Calculated properties

Q: What does HSEsol give for an Al dopant on a Ge site in rutile germanium(IV) oxide in P4_2/mnm, tetragonal (in its lowest form at each charge) (remark: the supercell may bias an open shell's anisotropy; not checked against measurements)?
A: The formation energy sensitivity to equibiaxial tensile strain in the (001) plane for the defect with charge 0, ∂E_form/∂ε is -18 meV/% and the strain coefficient of the formation energy for uniaxial stress along [100], tension positive, charge state q = 0 is -5 meV/%.

Task: estimate the HSE result for an Au dopant on an Al site in α-aluminum(III) oxide in R-3c, rhombohedral (in its lowest form at each charge) (remark: the supercell may bias an open shell's anisotropy; not checked against measurements).
Answer: formation energy sensitivity to equibiaxial tensile strain in the (001) plane for the defect with charge 0, ∂E_form/∂ε -291 meV/% and strain coefficient of the formation energy for uniaxial stress along [100], tension positive, charge state q = 0 -102 meV/%

Q: What does DD-r2SCAN give for N on O's site next to a vacancy of Zn in InGaZnO4 in P2/m (with its cations ordered, in its lowest form at each charge) (remark: the supercell may bias an open shell's anisotropy; not checked against measurements)?
A: The dE_f/dε_∥ ((001) biaxial strain, tension positive, charge state -2, EF = E_VBM) is -172 meV/% and the slope of defect formation energy vs. tensile strain, uniaxial stress along [100], charge -2, Fermi level at the valence band edge is -42 meV/%.

Q: What does r²SCAN give for Mn on Ti's site in anatase TiO2 in I41/amd (in its lowest form at each charge) (remark: the supercell may bias an open shell's anisotropy; not checked against measurements)?
A: The dE_f/dε_∥ ((001) biaxial strain, tension positive, charge state -1, EF = E_VBM) is -122 meV/% and the slope of defect formation energy vs. tensile strain, uniaxial stress along [100], charge -1, Fermi level at the valence band edge is -49 meV/%.